First-principles data

With vdW-DF3-opt1, we obtain for NbSSe (P3m1, trigonal) (superlattice, 3/3 stacking) a density of states within about 0.4 eV of the Fermi energy of 0.730 states/eV per atom.